We ran HISS on a regular Si-Si bond with added 2 H near the interface of SiO2 on Si0.5Ge0.5(001) strained to Si (1.6 Å into the Si0.5Ge0.5 from interface 1) (remark: one site in one model; shallow levels aren't counted; includes a wider rearrangement of the stack; its depth differs with its charge) and found that its q (E_VBM ≤ E_F ≤ E_CBM, Si0.5Ge0.5) is 0.00 e.